First-principles data

Calculations on the gas-phase dissociative electron attachment e⁻ + SnCl3(OSiH3) → SnCl3⁻ + SiH3O with r²SCAN-D4//ωB97X-D3(BJ) (remark: not checked against measurements) yield a 0 K thermochemical threshold energy of -0.44 eV.

Calculations on the loss of one H atom from adsorbed CCHC(C)CHO to the Ru(10-11) surface, leaving CCHC(C)CO* and H* with optB88-vdW//rev-vdW-DF2 (remark: the same calculation in rev-vdW-DF2 missed its lab check) yield a forward activation barrier from the adsorbed reactant of 0.91 eV.

Calculations on the gas-phase dissociative electron attachment e⁻ + i-Si4H10 → Si(SiH3)3⁻ + H with ωB97M-V//ωB97X-D3(BJ) (remark: not checked against measurements) yield a 0 K thermochemical threshold energy of 1.05 eV.

With DLPNO-CCSD(T)/CBS//B3LYP-D4 plus ωB97M-V/SMD solvation, we obtain for the aqueous cleavage of the Si-O bond of Si(OH)2(O⁻)-OSiH3 (a cluster model of SiO2 in an alkali) by water (3 further explicit waters, in pure water, associative path) (remark: this method missed its lab check) a ΔG of the reactant complex vs. separated reactants (25 °C) of -13.1 kJ mol⁻¹, a first transition-state free energy referenced to the reactants at infinite separation (silicon–oxygen bond formation, 25 °C) of 42.4 kJ mol⁻¹, a G_rel of the intermediate (adduct, 25 °C, separated reactants as reference) of 9.6 kJ mol⁻¹, a ΔG(isolated reactants → transition state 2) for cleavage of the Si–O bond at 25 °C of 33.8 kJ mol⁻¹ and a G(product complex) − G(separated reactants) at 25 °C of -9.8 kJ mol⁻¹.